Simulation summary

monoclinic CaMg$_{2}$Zn$_{9}$ (C2/m), Hg-for-Zn substitution (site 2 of 3), 1 out of 27 | r2SCAN | electronic density of states near the Fermi level (within about 0.4 eV) 0.267 states/eV per atom
orthorhombic CrRu$_{3}$(001) surface (Pmmn), 4.6-Å-thick slab | optB88-vdW | work function 4.74 eV
monoclinic AsNbO$_{4}$ (Pc), P-for-O substitution (site 3 of 4), 1 out of 16 | r²SCAN+D3(BJ)-ATM | total magnetization of the cell 1 μ_B | maximum site-projected spin moment 0.482 μ_B
D022 Al$_{3}$Nb, Zr-for-Al substitution (site 1 of 2), 1 out of 27 | r²SCAN+D3(BJ)-ATM+SOC | electronic density of states near the Fermi level (within about 0.4 eV) 0.181 states/eV per atom